Calculated properties

* adsorbate-free β-Ga2O3(010), surface Ga atom (bonded to 3 O, and to S of the adsorbate; 0.1 Å below the adsorbate-free surface's top heavy atom) beside intact adsorbed EtSH, coverage = 0.73/nm2: PBEsol ΔSCF on r2SCAN+rVV10 geometries (remark: its lab check passed, but had no case like this; the surface is metastable, as it has a lower form; at best metastable, as a reacted form is lower) EB(Ga 2p3/2) − EB(substrate Ga 2p3/2) -0.12 eV